LiSrSb (space group Pnma, No. 62) by DFT (r2SCAN) -> net magnetic moment μ 0.00 Bohr magnetons per atom
TbPd₂Ge₂ (space group I4/mmm, No. 139) by DFT (r2SCAN) (remark: 4f moments left out) -> net magnetic moment μ 0.00 Bohr magnetons per atom
SrZrGe₂O₇ (space group P2₁/c, No. 14) by r2SCAN+rVV10 -> net magnetic moment μ 0.00 Bohr magnetons per atom
Ba8TiW16O51(TeO3)7 (space group Cm) by DFT (r2SCAN) -> net magnetic moment μ 0.00 Bohr magnetons per atom
CuAlOSe (space group P2₁/c, No. 14) by DFT (r2SCAN) -> net magnetic moment μ 0.00 Bohr magnetons per atom
Ca₂RhZn₃ (space group R3̄m, No. 166) by r2SCAN+rVV10 -> net magnetic moment μ 0.00 Bohr magnetons per atom
Ca₃Pt₄Cd₈ (space group Fm3̄m, No. 225) by DFT (r2SCAN) -> net magnetic moment μ 0.00 Bohr magnetons per atom
Mo3N2 (space group R-3m) by HSE06+D3 -> net magnetic moment μ 0.00 Bohr magnetons per atom
Cu₂GeTe₃ (space group Cc, No. 9) by DFT (r2SCAN) -> net magnetic moment μ 0.00 Bohr magnetons per atom
Nb₃Te (space group P4/nmm, No. 129) by DFT (r2SCAN) -> net magnetic moment μ 0.00 Bohr magnetons per atom
CaPd₃Ga₂ (space group P6/mmm, No. 191) by DFT (r2SCAN) -> net magnetic moment μ 0.00 Bohr magnetons per atom
HfTeO₅ (space group Cc, No. 9) by DFT (r2SCAN) -> net magnetic moment μ 0.00 Bohr magnetons per atom
Bi4ZnO9 (space group P2/c) by hybrid DFT (HSE06) -> net magnetic moment μ 0.00 Bohr magnetons per atom
Mn4As3 (space group C2/m) by DFT (r2SCAN) (remark: the magnetic order is undecided) -> net magnetic moment μ 0.60 Bohr magnetons per atom
RhSnS (space group P21/c) by DFT (r2SCAN) -> net magnetic moment μ 0.00 Bohr magnetons per atom
K₄Fe₄(PO₄)₅ (space group Cc, No. 9) by r2SCAN+U -> net magnetic moment μ 0.00 Bohr magnetons per atom
Ca2Pd4Ge3 (space group Cmce) by DFT (r2SCAN) -> net magnetic moment μ 0.00 Bohr magnetons per atom
Bi2SnTe4 (space group R-3m) by r2SCAN+rVV10 -> net magnetic moment μ 0.00 Bohr magnetons per atom
AlVMoO7 (space group Pnma) by r2SCAN+U -> net magnetic moment μ 0.00 Bohr magnetons per atom
Cu₂PSe₃ (space group C2/m, No. 12) by DFT (r2SCAN) -> net magnetic moment μ 0.00 Bohr magnetons per atom
CsI (space group Fm3̄m, No. 225) by r2SCAN+rVV10 -> net magnetic moment μ 0.00 Bohr magnetons per atom
Al2Se3 (space group R-3m) by r2SCAN+D4 -> net magnetic moment μ 0.00 Bohr magnetons per atom
Rb₈Na₁₆Sb₈TeSe₃₁ (space group Cm, No. 8) by HSEsol -> net magnetic moment μ 0.00 Bohr magnetons per atom
monoclinic NiP₂ by r2SCAN+rVV10 -> net magnetic moment μ 0.00 Bohr magnetons per atom
BaHf₇IrO₁₆ (space group P1, No. 1) by r2SCAN0 (remark: the magnetic order is undecided) -> net magnetic moment μ 0.04 Bohr magnetons per atom
YTeF (space group Cmcm) by DFT (r2SCAN) -> net magnetic moment μ 0.00 Bohr magnetons per atom
SrSCl (space group Cmce, No. 64) by DFT (r2SCAN) -> net magnetic moment μ 0.00 Bohr magnetons per atom
Mg5Au2Cd4 (space group C2/m) by DFT (r2SCAN) -> net magnetic moment μ 0.00 Bohr magnetons per atom
TiNbN2 (space group P63/mmc) by DFT (r2SCAN) (remark: the magnetic order is undecided) -> net magnetic moment μ 0.04 Bohr magnetons per atom
Co₂PtTe₆ (space group P3̄1m, No. 162) by DFT (PBEsol) -> net magnetic moment μ 0.00 Bohr magnetons per atom
ScAlB₃ (space group Cmcm, No. 63) by DFT (r2SCAN) -> net magnetic moment μ 0.00 Bohr magnetons per atom
ordered Pd₃Cd₀.₅Zn₁.₅ (space group P2₁/m, No. 11) by DFT (r2SCAN) -> net magnetic moment μ 0.00 Bohr magnetons per atom